trigonal ordered In0.25Al0.75N (P3m1, No. 156), -1% equibiaxial strain in (0001) by PBEsol → total energy per atom referenced to zero strain 2.863 meV per atom, average in-plane stress (tensile positive) -3.851 GPa
4H-SiC, (0001) plane strained biaxially by -2.4%, remaining dimensions unchanged by PBEsol+D3(BJ) → total energy per atom referenced to zero strain 24.21 meV per atom, average in-plane stress (tensile positive) -16.55 GPa
rhombohedral ordered Sn0.6Ge0.3Si0.1 (R3m, No. 160), -0.8% equibiaxial strain in (0001) by MACE-MPA-0 (machine-learned potential) → total energy per atom referenced to zero strain 0.931 meV per atom, average in-plane stress (tensile positive) -0.629 GPa
trigonal ordered Hg0.5Zn0.5S (P3m1, No. 156), +1% equibiaxial strain in (10-10) by Stillinger-Weber (force field) → total energy per atom referenced to zero strain 1.715 meV per atom, average in-plane stress (tensile positive) 1.211 GPa
trigonal ordered In0.125Ga0.875Se (P3m1, No. 156), -4.5% equibiaxial strain in (0001) by PBE+D3(BJ) → total energy per atom referenced to zero strain 37.19 meV per atom, average in-plane stress (tensile positive) -5.674 GPa
tetragonal ordered In0.5Al0.5Sb (P-4m2, No. 115), -1.5% equibiaxial strain in (001) by TPSS → total energy per atom referenced to zero strain 3.452 meV per atom, average in-plane stress (tensile positive) -1.071 GPa
rhombohedral BiInO3 (R32, No. 155), strained +2.25% in shear between [1-100] and [11-20] by PBEsol → total energy per atom referenced to zero strain 1.123 meV per atom, shearing stress 1.093 GPa
Na3LiNb4O12 (C2), +1.5% biaxial strain in the (001) plane, other dimensions held by r2SCAN → total energy per atom referenced to zero strain 5.018 meV per atom, average in-plane stress (tensile positive) 3.867 GPa
rhombohedral ordered KCl0.5Br0.5 (R-3m, No. 166), -1% equibiaxial strain in (0001) by vdW-DF2 → total energy per atom referenced to zero strain 0.518 meV per atom, average in-plane stress (tensile positive) -0.247 GPa
chalcopyrite CuInSe2 (I-42d, No. 122), +2% strain along [001], no Poisson relaxation by PBE+D3(BJ) → total energy per atom referenced to zero strain 2.314 meV per atom, σ (uniaxial, tension positive) 1.476 GPa
ZrSi2O6 (C222), +1.5% biaxial strain in the (001) plane by PBE → total energy per atom referenced to zero strain 2.213 meV per atom, average in-plane stress (tensile positive) 1.467 GPa
B2 CoGa (Pm-3m, No. 221), under uniaxial strain of -0.8% in the [111] direction by PET-MAD-S 1.6 (machine-learned potential) → total energy per atom referenced to zero strain 0.643 meV per atom, σ (uniaxial, tension positive) -2.276 GPa
rhombohedral Sb (R-3m), -1.5% biaxial strain in the (0001) plane by PBE → total energy per atom referenced to zero strain 3.773 meV per atom, average in-plane stress (tensile positive) -1.199 GPa
tetragonal ordered Hf0.5Zr0.5O2 (P-4m2, No. 115), under uniaxial strain of +3% in the [110] direction by PBE → total energy per atom referenced to zero strain 12.45 meV per atom, σ (uniaxial, tension positive) 11.77 GPa
CoZnOS (P3m1), +1.2% biaxial strain in the (0001) plane by MACE-MPA-0 (machine-learned potential) → total energy per atom referenced to zero strain 1.389 meV per atom, average in-plane stress (tensile positive) 1.140 GPa
monoclinic InGa3Al2N6 (Cm, No. 8), -0.5% equibiaxial strain in (001) by PET-MAD-S 1.6 (machine-learned potential) → total energy per atom referenced to zero strain 0.674 meV per atom, average in-plane stress (tensile positive) -1.808 GPa